Formula  Space group  Functional  Wire-grid polarizer extinction ratio at 248 nm [dB]  TM transmittance of the wire-grid polarizer at 248 nm [%]
Ga3AlSe4  No. 156  Meep, on r2SCAN with the gap of HSE06  47.3  31
Cu3Co2AlO6  No. 164  Meep, on r2SCAN+U with the gap of HSE06  65.2  41
zirconium(IV) nitride  No. 62  Meep, on r2SCAN with the gap of HSE06  43.9  38
Bi2O2Te  I4/mmm  Meep, on r2SCAN+rVV10 with the gap of HSE06  31.6  50